Simulation summary

When KNaBa2Br6 [R3] (+1.5% biaxial strain in the (0001) plane) is calculated with evGW@r2SCAN, the calculated E$_{g}$^dir is 7.498 eV.